Computed values

With PW91, we obtain for cubic magnesium fluorozirconate a computed band gap of 6.80 eV.
Calculations on ordered Sn0.25Ge0.75Se (Pm, monoclinic) with HSE06@PBE yield a computed band gap of 1.11 eV.
With PET-OMat-S (machine-learned potential), we obtain for a sheet of TiS2 an energy of formation of -1.30 eV/atom.
With PBEsol, we obtain for ordered InGa0.5Al0.5Se3 (P-6m2, hexagonal) (remark: doubtful) an elastic constant C44 of 29.31 GPa, a Poisson's ratio (Hill average) of 0.364, a longitudinal speed of sound in a polycrystal of 4.072 km/s, a transverse speed of sound in a polycrystal of 1.883 km/s and an elastic Debye temperature of 217.9 K.
With PBE, we obtain for ordered CdTe0.5S0.5 (P4/mmm, tetragonal) (remark: doubtful) a density of states within about 0.2 eV of the Fermi level of 0.220 states/eV per atom.
Calculations on ZrSi4Ge5 (I-4m2, tetragonal) with PET-OMAD-S (machine-learned potential) yield a lowest optical phonon at the zone centre (negative if imaginary) of 38.45 cm⁻¹.
Calculations on Nb3AlC2 (P63/mmc, hexagonal) with r2SCAN yield a volume of 13.4 Å³/atom.
With PBEsol, we obtain for a two-dimensional (2D) nanosheet of indium trichloride a mean in-plane Young's modulus of the sheet of 17.51 N/m.
Calculations on TiAgPt2 (P4/mmm, tetragonal) with PBE yield a volume of 15.9 Å³/atom.
With SevenNet-0 (machine-learned potential), we obtain for Al2AsSb (Ima2) a bulk modulus of 56 GPa.
With SevenNet-l3i5 (machine-learned potential), we obtain for CsVBr3 (P63/mmc, hexagonal) (+3% biaxial strain in the (10-10) plane) (remark: not the ground state; without LO-TO splitting) a top optical phonon of 211 cm-1.
With MACE-MPA-0 (machine-learned potential), we obtain for 6H-carborundum (started as P63mc) an energy relative to the P3m1 structure of -0.63 meV/atom.